Simulation summary

We ran r²SCAN on B on Zr's site in HfZrO4 in P21 (an ordered alloy) and found that its N_unpaired (q = +3) is 0.0, its N_unpaired (q = 0) is 1 and its N_unpaired (q = -1) is 0.0.
We ran r²SCAN on a Cr interstitial in 4H-SiC (remark: a lower state may be missing) and found that its N_unpaired (q = +3) is 3, its N_unpaired (q = +2) is 2, its N_unpaired (q = +1) is 1, its N_unpaired (q = 0) is 0.0, its local magnetic moment on the Cr atom in charge state +3, within its PAW sphere is 2.17 μB and its local magnetic moment on the Cr atom in charge state +2, within its PAW sphere is 1.48 μB.
When interstitial As in alpha-SnO in P4/nmm is calculated with r2SCAN+rVV10 (remark: a lower state may be missing; the spin is unsure), the N_unpaired (q = 0) is 1, the N_unpaired (q = -1) is 0.0 and the local magnetic moment on the As atom in charge state 0, within its PAW sphere is 0.17 μB.
When Ba at a substitutional site in Si is calculated with r²SCAN (remark: the spin is unsure), the N_unpaired (q = +1) is 1, the N_unpaired (q = 0) is 0.0, the N_unpaired (q = -1) is 1, the local magnetic moment on the Ba atom in charge state +1, within its PAW sphere is 0.03 μB and the local magnetic moment on the Ba atom in charge state -1, within its PAW sphere is 0.01 μB.
When a Cl substitutional on N in c-BN is calculated with r²SCAN, the N_unpaired (q = +2) is 0.0, the N_unpaired (q = +1) is 1, the N_unpaired (q = 0) is 0.0, the N_unpaired (q = -1) is 1, the N_unpaired (q = -2) is 0.0 and the local magnetic moment on the Cl atom in charge state +1, within its PAW sphere is 0.02 μB.
We ran r²SCAN on a Cr substitutional on Hf in HfO2 in Pca2_1 and found that its N_unpaired (q = +2) is 0.0, its N_unpaired (q = +1) is 1, its N_unpaired (q = 0) is 2, its N_unpaired (q = -1) is 3, its N_unpaired (q = -2) is 4 and its N_unpaired (q = -4) is 4.